Simulation summary

a Si dangling bond (backed by three O) near the interface of SiO2 on Si(001) (model 2), 2.6 Å into the amorphous SiO2 from interface 1, total charge 0, reaction: Si-F + H2O → Si-OH + HF
functional: r²SCAN + harmonic transition-state theory
remark: one path at one site in one model; only H's modes are counted; no tunnelling; not checked against measurements
H/D KIE for the forward step at 125 °C: 3.6
H/D KIE for the forward step at 400 °C: 2.4
reverse H/D kinetic isotope effect at 125 °C: 2.8
reverse H/D kinetic isotope effect at 400 °C: 2.0